compound	case	functional	remark	result
amorphous InGaZnO4 of low density (5.24 g/cm³)	O atom (bonded to 2 In and 1 Zn; 3.38 Å from the defect) at an O vacancy holding one H (charge +1; as H on metal; the missing O was bonded to 2 Ga and 1 Zn; nearest metals Ga at 1.8 Å, Ga at 1.9 Å, Zn at 2.6 Å, Zn at 3.0 Å and Zn at 3.2 Å)	LAK on r²SCAN geometries	such values missed their lab check; a learned potential made the glass	quadrupole coupling C_Q of ¹⁷O -3.11 MHz
aqueous Si-H bond oxidation with AcOOH as the oxidant in the SiH₂(GeH₃)-H cluster used to model SiGe	explicit solvation by 3 extra waters, 1 molar etchant, oxidation in more than one elementary step	ωB97M-V/C-PCM//B3LYP-D4	this method missed its lab check; the change with temperature is unreliable	log10 of the Eyring rate per bond in s⁻¹ (80 °C, 1 mol/L of etchant) -10.0
bilayer of WSSe (Se-W-S from the bottom) on MoSSe (Se-Mo-S from the bottom) in AbA BcB stacking	stacking written from the bottom layer up, anion sites capitalized, lattice mismatch fully accommodated by strain	rev-vdW-DF2	not checked against measurements	valence band maximum relative to the vacuum above -5.972 eV; conduction band minimum relative to the vacuum above -5.250 eV
Si-H bond cleavage in Si(SiH₃)F₂-H (Si cluster model) by aqueous HF	3 additional explicit H₂O, etchant at 1 mol L⁻¹, associative reaction path	DLPNO-CCSD(T)/CBS//B3LYP-D4 plus ωB97M-V/SMD solvation	this method missed its lab check; the change with temperature is unreliable	log10 of the Eyring rate per bond in s⁻¹ (80 °C, 1 mol/L of etchant) 2.9
reaction Cu(P(CH3)3)(Cp)* → Cu(P(CH3)3)* + (Cp)* on Al-terminated θ-CuAl2(001)	-	RPBE//rev-vdW-DF2	this method puts whole depositions too far uphill	reaction energy (each species adsorbed separately) -1.02 eV
reaction Ru(PhEt)(chd)* + O* → Ru(cyclo[CH2CHCHCHCHCH])(PhEt)* + OH* on Ru(0001) precovered with 5.0 O per nm²	1.59 nm² cell, PhEt: ethylbenzene, chd: 1,3-cyclohexadiene	r²SCAN+rVV10//rev-vdW-DF2	the same calculation in rev-vdW-DF2 missed its lab check on clean surfaces' barriers; the clean surface's cell may differ in width	energy of the transition state less that on the clean surface, both relative to the gas 0.81 eV
RP-phase Sr₂TiO₄ co-doped with 2 K at the Sr site and 2 Ta at the Ti site per 4 f.u.	lowest arrangement found, stress-free, space group Cm, the ideal Ruddlesden-Popper cell's axes a ≤ b	DFT-PBEsol	not checked against measurements; functionals disagree on whether it's polar; the cell is polar, so this may be a frozen ferroelectric's response; its symmetry isn't settled; includes local shifts around the defects	ionic polarization from formal charges 4.7 μC/cm²
Si(001)–SiO₂ interface model 3	Si atom (bonded to 3 Si at 2.35 to 2.50 Å; 2.1 Å from the defect's centre; 3.7 Å into the Si from the interface) at a Si vacancy (charge 0; 4.8 Å into the Si from the interface) in a stack	r²SCAN ΔSCF on HSE06 geometries	atoms' shifts narrowly missed their lab check; one small model of the interface; the frozen core made Si's shifts 12% too large in test molecules	core-level Si 2p binding-energy shift (relative to the mean line inside the Si without the defect) 0.15 eV
free-standing (001) slab of polar orthorhombic (Pca21) HfO₂ with 8 cation layers	c as the polar axis, each termination takes up 2 H₂O per cell of area 26 Å², terminations named for their as-cleaved polarity	one-shot HSE06 on r²SCAN+rVV10 orbitals and geometries	not checked against measurements; the film left that phase as it relaxed, and what it became depends on the search	excess energy per surface area (mean of both faces, relative to the crystal and free H2O at 0 K) -0.175 J/m²; energy relative to the bulk monoclinic (P21/c) phase and free H2O at 0 K 36.1 meV per cation
first intermediate in the aqueous cleavage of the Si-N bond of Si(NH2)3-NHSiH3 (a cluster model of silicon nitride) by HF with H3O⁺	3 further explicit waters, etchant at 1 mol/L, its parts already together, associative path; at this point: adduct	ωB97M-V/SMD//B3LYP-D4	-	Si-N Wiberg bond order (bond to the leaving group) 0.81; intrinsic atomic orbital charge on the central Si 1.79 e; intrinsic atomic orbital charge on the leaving N -1.17 e; Si-F Wiberg bond order (new bond) 0.49
gas-phase ligand exchange Pt(CH3)2(cod) + BH3 → PtH(CH3)(cod) + BH2CH3	cod: 1,5-cyclooctadiene	PBE0-D3(BJ)//ωB97X-D3(BJ)	not checked against measurements	reaction enthalpy at 298 K -54.9 kJ/mol
the aqueous cleavage of the Ge-H bond of Ge(SiH3)(OH)2-H (a cluster model of SiGe) by water	3 further explicit waters, in pure water, associative path	ωB97M-V/C-PCM//B3LYP-D4	this method missed its lab check; ωB97M-V's barriers for Ge and SiGe are far above those from measured etch rates	Gibbs energy barrier at 25 °C (largest rise from the reactants or any minimum reached first) 141.1 kJ/mol; log10 of the Eyring rate per bond in s⁻¹ (25 °C, in pure water) -11.9
gaseous CoBr	name: cobalt monobromide	ωB97M-V//ωB97X-D3(BJ)	a ground state's spin is unsure	Co 4s share of the extra electron's orbital in the relaxed anion 70 %; Br 4p share of the extra electron's orbital in the relaxed anion 12 %; share of the extra electron's orbital in the relaxed anion that lies outside the free atoms' occupied shells 14 %; root-mean-square radius of the extra electron's orbital in the relaxed anion 2.2 Å
tetragonal (P42/nmc) Hf0.5Zr0.5O2 with Y on 6.25% of the cation sites, Ce on 3.12% of the cation sites and compensating vacancies on 1.56% of the O sites	stress-free, one quasi-random Zr15Hf14Y2CeO63 cell	r²SCAN+rVV10	this method missed its lab check	mean static permittivity (at fixed strain) 42.9; lowest principal static permittivity (at fixed strain) 22.0; middle principal static permittivity (at fixed strain) 45.4; highest principal static permittivity (at fixed strain) 61.4
interstitial H in amorphous In-Ga oxide (In:Ga = 1:2)	180-atom sample no. 7, Fermi level at the conduction band minimum, against ½H2	hybrid DFT (HSE06)	a learned potential made the glass; the activation energy is too high, to judge by measurements	lowest formation energy plus long-range migration barrier (charge +1) 0.49 eV
the reaction AlH2(N(CH3)2)* → AlH2* + N(CH3)2* on Mo(110)	-	harmonic transition-state theory on RPBE//rev-vdW-DF2	-	log10 of the forward rate constant in s⁻¹ (200 °C) 8.5; log10 of the forward rate constant in s⁻¹ (300 °C) 9.3; log10 of the forward rate constant in s⁻¹ (400 °C) 9.9; log10 of the backward rate constant in s⁻¹ (300 °C, per site at unit coverages) 7.5; log10 of the reaction probability per collision from the gas (300 °C) 0.0
Si	Al_Si–Crᵢ center, charge 0, spin 5/2, about C3v symmetry, nucleus: Si with 4 Si at 2.35 to 2.36 Å, 4.56 Å from the atom with the most spin, mean of 3 alike	hybrid DFT (HSE06)	the isotropic part lacks core polarization	principal ²⁹Si hyperfine value (smallest in size) -2.62 MHz; principal ²⁹Si hyperfine value (middle in size) -2.77 MHz; principal ²⁹Si hyperfine value (largest in size) -3.31 MHz
AlN with an amorphous structure	one Ne atom	r²SCAN+rVV10	not checked against measurements; a learned potential made the glass; in some cells counted from a lower form of the glass	solution energy at the lowest site (from the free gas, negative if bound, median over 5 cells) 1.03 eV; solution energy at the lowest site with zero-point energy (from the free gas, negative if bound, median over 5 cells) 1.08 eV
an O vacancy near the interface of amorphous Al2O3 on amorphous In3GaZn2O8	0.4 Å into the amorphous In3GaZn2O8 from interface 1, total charge 0, reaction: the O vacancy + H2 → 2 H on its cations	HISS	one path at one site in one model; not checked against measurements	forward barrier 0.97 eV; reverse barrier 1.66 eV; reaction energy (final less initial state) -0.69 eV
a free-standing (111) film of 5 cation layers cut from monoclinic (P21/c) ZrO2	with 4 × (O replaced by NH) on each face per 49 Å² cell	r²SCAN+rVV10	not checked against measurements	change from the bulk in the spacing between cation layers 1 and 2 (counted from the surface, mean of both faces) -1.2 %; change from the bulk in the spacing between cation layers 2 and 3 (counted from the surface, mean of both faces) 0.0 %
beta-Ga₂O₃	Mn_Ga, charge 0, spin 2, on the Ga site with 6 O at a mean 2.00 Å, about C1 symmetry, nucleus: O with 2 Ga at 1.81 to 1.90 Å and 1 Mn at 2.07 Å, 2.07 Å from the atom with the most spin	PBEsol on HSE06 geometries	the sign means little, as η is near 1	quadrupole coupling eQVzz/h of ¹⁷O -4.25 MHz
clean Si(001)-(2×1) surface	reaction PH3(g) → PH2* + H* (dissociative adsorption; PH2 goes to the Si atom and H to the P atom) at the two atoms of one dimer (bare Si and bare P), surface cell area 2.36 nm²	RPBE//r²SCAN+rVV10	r2SCAN+rVV10 missed its lab check on barriers; a lower path may exist	transition-state energy (relative to the separated reactants) 0.35 eV; reverse barrier 1.35 eV
clean Co(0001) surface	C atom (bonded to 3 H and Si; one of 2 alike) of intact adsorbed SiMe2(NMe2)2, adsorption density 1.19 nm⁻²	r²SCAN on r²SCAN+rVV10 geometries	-	Bader charge of C (ground state) -0.82 e; range of the initial-state C 1s shifts over the like atoms (highest less lowest) 0.19 eV
gas-phase reaction Ru(PhEt)(chd) → Ru(chd) + PhEt	PhEt: ethylbenzene, chd: 1,3-cyclohexadiene	optB88-vdW//PBE0-D3(BJ)	not checked against measurements	reaction enthalpy at 298 K 295.7 kJ/mol